First-principles data

Compound  Case  Method  Remark  ΔG of adsorption at 200 °C and a pressure of 10 Pa, harmonic adsorbate model [eV]  ΔG of adsorption at 300 °C and a pressure of 10 Pa, harmonic adsorbate model [eV]  ΔG of adsorption at 400 °C and a pressure of 10 Pa, harmonic adsorbate model [eV]
Mo(PhEt)2 adsorbed on Mo(110)  PhEt: ethylbenzene  rev-vdW-DF2  this method missed its lab check on binding energies  -0.86  -0.56  -0.27
cyclo[CH(CH2CH3)CH2CH2CH2CH2CH2] adsorbed on Ru(0001)  -  r2SCAN+rVV10//rev-vdW-DF2  the same calculation in rev-vdW-DF2 missed its lab check on binding energies  0.03  0.29  0.54
CH3NC(CH3)NCH2* on Rh(111)  -  rev-vdW-DF2  this method missed its lab check on binding energies  -1.56  -1.27  -0.97
CH3OH adsorbed on Al/Co-terminated CoAl(110)  -  rev-vdW-DF2  this method missed its lab check on binding energies  0.54  0.76  0.98
SiClI3 on Si-terminated TaSi2(10-12)  -  optB88-vdW//rev-vdW-DF2  the same calculation in rev-vdW-DF2 missed its lab check on binding energies  0.56  0.83  1.09
SiCl3F adsorbed on Si-terminated t-MoSi2(112)  -  rev-vdW-DF2  this method missed its lab check on binding energies  0.82  1.06  1.29
AlBrI2 on Al-terminated Al3Ti(110)  -  r2SCAN+rVV10//rev-vdW-DF2  the same calculation in rev-vdW-DF2 missed its lab check on binding energies  -1.04  -0.77  -0.50
ZnCl2* on Ir(111)  -  rev-vdW-DF2  this method missed its lab check on binding energies  -0.58  -0.34  -0.11
SiBr4 on the silicon-terminated (021) surface of C49-phase TiSi2 (lattice parameters a < c < b)  -  r2SCAN+rVV10//rev-vdW-DF2  the same calculation in rev-vdW-DF2 missed its lab check on binding energies  0.83  1.08  1.33